With PBEsol + non-self-consistent spin-orbit coupling on rescaled r²SCAN geometries, we obtain for a freestanding (110) thin film (t = 2.32 nm) of cubic iridium (Fm-3m) (17 atomic layers, 300 K, current along [001]) (remark: not checked against measurements) a conductance per unit width in the ballistic limit of 31.3 G₀/nm, a ballistic conductance per unit cross-sectional area of 1.05 ×10¹⁵ S/m², a ballistic G/A as a fraction of the bulk value of 0.541 and a conductivity relative to bulk at the same constant relaxation time of 0.281.

Calculations on a freestanding (111) thin film (t = 1.73 nm) of cubic nickel monoaluminide (Pm-3m) (21 atomic layers, both faces Al-terminated, 300 K, current along [1-21]) with r²SCAN (remark: not checked against measurements) yield a conductance per unit width in the ballistic limit of 15.8 G₀/nm, a ballistic conductance per unit cross-sectional area of 0.707 ×10¹⁵ S/m², a ballistic G/A as a fraction of the bulk value of 0.675 and a conductivity relative to bulk at the same constant relaxation time of 0.592.

With PBEsol on rescaled r²SCAN geometries, we obtain for a freestanding (010) thin film (t = 0.83 nm) of orthorhombic nickel monosilicide (Pnma) (5 atomic layers, 300 K, current along [100]) (remark: not checked against measurements) a conductance per unit width in the ballistic limit (Fermi energy shifted by -0.2 eV) of 5.75 G₀/nm, a conductance per unit width in the ballistic limit (Fermi energy shifted by -0.1 eV) of 5.41 G₀/nm, a conductance per unit width in the ballistic limit (Fermi energy shifted by +0.1 eV) of 6.20 G₀/nm and a conductance per unit width in the ballistic limit (Fermi energy shifted by +0.2 eV) of 6.75 G₀/nm.

With RPBE on rescaled r²SCAN geometries, we obtain for a freestanding (100) thin film (t = 0.71 nm) of cubic cobalt disilicide (Fm-3m) (5 atomic layers, both faces Si-terminated, with 7.1 Cl atoms/nm² adsorbed in an ordered layer on the top face, 300 K, current along [001]) (remark: not checked against measurements) a conductance per unit width in the ballistic limit (Fermi energy shifted by -0.2 eV) of 7.33 G₀/nm, a conductance per unit width in the ballistic limit (Fermi energy shifted by -0.1 eV) of 6.92 G₀/nm, a conductance per unit width in the ballistic limit (Fermi energy shifted by +0.1 eV) of 7.45 G₀/nm and a conductance per unit width in the ballistic limit (Fermi energy shifted by +0.2 eV) of 7.16 G₀/nm.

With RPBE on rescaled r²SCAN geometries, we obtain for a freestanding (112) thin film (t = 0.68 nm) of tetragonal niobium monoarsenide (I4_1md) (6 atomic layers, unlike faces with the top one Nb-terminated, 300 K, current along [11-1]) (remark: not checked against measurements; functionals differ widely on its moments; very sensitive to the Fermi level) a conductance per unit width in the ballistic limit of 1.17 G₀/nm, a ballistic conductance per unit cross-sectional area of 0.133 ×10¹⁵ S/m², a ballistic G/A as a fraction of the bulk value of 4.17, a conductivity relative to bulk at the same constant relaxation time of 2.19 and a majority-spin fraction of the ballistic conductance of 67 %.

Calculations on a freestanding (111) thin film (t = 1.76 nm) of cubic metallic rhodium (Fm-3m) (8 atomic layers, with 8 N atoms/nm² adsorbed in an ordered layer on the top face, 300 K, current along [1-21]) with RPBE on rescaled r²SCAN geometries (remark: not checked against measurements; functionals differ widely on its moments) yield a conductance per unit width in the ballistic limit of 35.4 G₀/nm, a ballistic conductance per unit cross-sectional area of 1.54 ×10¹⁵ S/m², a ballistic G/A as a fraction of the bulk value of 0.684 and a conductivity relative to bulk at the same constant relaxation time of 0.474.

With PBEsol on rescaled r²SCAN geometries, we obtain for a freestanding (110) thin film (t = 4.01 nm) of cubic molybdenum (Im-3m) (18 atomic layers, 300 K, current along [001]) (remark: not checked against measurements) a conductance per unit width in the ballistic limit (Fermi energy shifted by -0.2 eV) of 63.7 G₀/nm, a conductance per unit width in the ballistic limit (Fermi energy shifted by -0.1 eV) of 64.2 G₀/nm, a conductance per unit width in the ballistic limit (Fermi energy shifted by +0.1 eV) of 70.1 G₀/nm and a conductance per unit width in the ballistic limit (Fermi energy shifted by +0.2 eV) of 76.2 G₀/nm.

Calculations on a free-standing 0.75 nm thick (100) film of RuAl (Pm-3m) (5 atomic layers, both faces Al-terminated, with 5.6 Cl atoms/nm² adsorbed in an ordered layer on the top face, 300 K, current along [010]) with RPBE on rescaled r²SCAN geometries (remark: not checked against measurements) yield a conductance per unit width in the ballistic limit (Fermi energy shifted by -0.2 eV) of 8.46 G₀/nm, a conductance per unit width in the ballistic limit (Fermi energy shifted by -0.1 eV) of 7.30 G₀/nm, a conductance per unit width in the ballistic limit (Fermi energy shifted by +0.1 eV) of 4.73 G₀/nm and a conductance per unit width in the ballistic limit (Fermi energy shifted by +0.2 eV) of 5.09 G₀/nm.

Calculations on a freestanding (111) thin film (t = 4.97 nm) of cubic nickel disilicide (Fm-3m) (48 atomic layers, both faces Si-terminated and cut 0.78 Å above the next Ni layer, 300 K, current along [1-21]) with RPBE on rescaled r²SCAN geometries (remark: not checked against measurements) yield a conductance per unit width in the ballistic limit of 33.0 G₀/nm, a ballistic conductance per unit cross-sectional area of 0.505 ×10¹⁵ S/m², a ballistic G/A as a fraction of the bulk value of 0.814 and a conductivity relative to bulk at the same constant relaxation time of 0.661.

With RPBE on rescaled r²SCAN geometries, we obtain for a freestanding (0001) thin film (t = 0.8 nm) of hexagonal molybdenum monophosphide (P-6m2) (5 atomic layers, both faces Mo-terminated, with 5.5 H atoms/nm² adsorbed in an ordered layer on the top face, 300 K, current along [11-20]) (remark: not checked against measurements; functionals differ widely on its moments) a conductance per unit width in the ballistic limit (Fermi energy shifted by -0.2 eV) of 7.42 G₀/nm, a conductance per unit width in the ballistic limit (Fermi energy shifted by -0.1 eV) of 7.90 G₀/nm, a conductance per unit width in the ballistic limit (Fermi energy shifted by +0.1 eV) of 5.43 G₀/nm and a conductance per unit width in the ballistic limit (Fermi energy shifted by +0.2 eV) of 5.04 G₀/nm.

With r²SCAN, we obtain for a freestanding (110) thin film (t = 0.64 nm) of cubic IrAl (Pm-3m) (3 atomic layers, with 7.9 Cl atoms/nm² adsorbed in an ordered layer on the top face, 300 K, current along [1-10]) (remark: not checked against measurements; the adsorbed atoms are so close that they probably repel and overlap) a conductance per unit width in the ballistic limit (Fermi energy shifted by -0.2 eV) of 3.78 G₀/nm, a conductance per unit width in the ballistic limit (Fermi energy shifted by -0.1 eV) of 3.87 G₀/nm, a conductance per unit width in the ballistic limit (Fermi energy shifted by +0.1 eV) of 3.14 G₀/nm and a conductance per unit width in the ballistic limit (Fermi energy shifted by +0.2 eV) of 2.95 G₀/nm.

With GGA-PBEsol, we obtain for a free-standing 1.78 nm thick (0001) film of Co (P63/mmc) (9 atomic layers, 300 K, current along [11-20]) (remark: not checked against measurements) a conductance per unit width in the ballistic limit of 26.8 G₀/nm, a ballistic conductance per unit cross-sectional area of 1.16 ×10¹⁵ S/m², a ballistic G/A as a fraction of the bulk value of 1.04, a conductivity relative to bulk at the same constant relaxation time of 1.07 and a majority-spin fraction of the ballistic conductance of 43 %.

With PBEsol + non-self-consistent spin-orbit coupling on rescaled r²SCAN geometries, we obtain for a free-standing 0.47 nm thick (110) film of Ta (Im-3m) (2 atomic layers, 300 K, current along [1-1-1]) (remark: not checked against measurements) a conductance per unit width in the ballistic limit of 10.0 G₀/nm, a ballistic conductance per unit cross-sectional area of 1.68 ×10¹⁵ S/m², a ballistic G/A as a fraction of the bulk value of 0.925 and a conductivity relative to bulk at the same constant relaxation time of 0.778.

Calculations on a freestanding (111) thin film (t = 0.71 nm) of cubic scandium trialuminide (Pm-3m) (3 atomic layers, with 3.5 Cl atoms/nm² adsorbed in an ordered layer on the top face, 300 K, current along [1-21]) with RPBE on rescaled r²SCAN geometries (remark: not checked against measurements) yield a conductance per unit width in the ballistic limit of 2.88 G₀/nm, a ballistic conductance per unit cross-sectional area of 0.312 ×10¹⁵ S/m², a ballistic G/A as a fraction of the bulk value of 0.561, a conductivity relative to bulk at the same constant relaxation time of 0.210 and a ballistic conductance relative to the clean film along the same crystal direction of 0.889.

Calculations on a free-standing 1.19 nm thick (111) film of Au (Fm-3m) (5 atomic layers, 300 K, current along [10-1]) with r²SCAN (remark: not checked against measurements) yield a conductance per unit width in the ballistic limit of 14.3 G₀/nm, a ballistic conductance per unit cross-sectional area of 0.933 ×10¹⁵ S/m², a ballistic G/A as a fraction of the bulk value of 1.03 and a conductivity relative to bulk at the same constant relaxation time of 0.995.

With r²SCAN, we obtain for a free-standing 1.28 nm thick (0001) film of WC (P-6m2) (9 atomic layers, both faces W-terminated, 300 K, current along [1-100]) (remark: not checked against measurements) a conductance per unit width in the ballistic limit of 6.49 G₀/nm, a ballistic conductance per unit cross-sectional area of 0.394 ×10¹⁵ S/m², a ballistic G/A as a fraction of the bulk value of 1.49 and a conductivity relative to bulk at the same constant relaxation time of 1.48.